formula, symmetry, functional, result
Cd2(PO4)F, C2/c, DFT-r2SCAN, energy above hull 0.0 meV/atom; cohesive energy 4.38 eV/atom; density 5.33 g/cm³
NiTi2O10P2, "P21/c, #14", r2SCAN+U, volume 11.5 Å³ per atom
Am6Al2SiS14, "P3, #143", DFT-r2SCAN, magnetisation 0.83 T
MgHf3Ir4, R-3m, DFT-r2SCAN, mean Bader basin volume (Mg) 5.2 Å³; mean Bader basin volume (Hf) 12.0 Å³; mean Bader basin volume (Ir) 23.6 Å³